First-principles data

r2SCAN+rVV10 run on hexagonal aluminum zirconium nitride AlZr3N2 [P63/mmc, No. 194] finished: K_0 = 173 GPa